Calculations on Al0.67Sc0.33N (wurtzite), Si content 6.25% of cation sites, compensating cation vacancies 2.08% of cation sites (stress-free, one quasi-random Al28Sc16Si3N48 cell) with hybrid DFT (HSE06) (remark: not checked against measurements) yield a lattice constant a of 3.248 Å and a lattice constant c of 5.020 Å.

Calculations on the reaction PH3(g) → PH2* + H* (dissociative adsorption; PH2 goes to the Si atom and H to the Ge atom) at the two atoms of one dimer (bare Si and bare Ge) on otherwise H-covered Si(001)-2×1 (2.36 nm² cell) with rev-vdW-DF2//r2SCAN+rVV10 (remark: not checked against measurements) yield an adsorption energy before reaction (negative if bound) of -1.06 eV and a reaction energy (from the separated reactants to the product) of -1.83 eV.